[DFT-LDA] Ga2BiSb [P-4m2], P-4m2 ordering, 33% unlike pairs (remark: doubtful: it includes the strain energy of another functional's geometry): E_rel (reference: P-4m2 ordering, 17% unlike pairs) = 0.617 meV per atom